DFT results

Tl3BS3 (space group P21/m, monoclinic) by r2SCAN+rVV10 => magnetic moment 0.00 μB/atom